Q: What does HSE give for isoferroplatinum (Pt$_3$Fe) (biaxial ε$_∥$ = -0.8%, (001) plane) (remark: not the ground state; without LO-TO splitting)?
A: The highest Γ-point phonon frequency is 195 cm⁻¹.